{"formula": "WP2(010) deposited on InAs(100)", "xc": "r2SCAN+rVV10", "remark": "this method failed a lab check: work of separation", "work of separation [J/m2]": 1.24}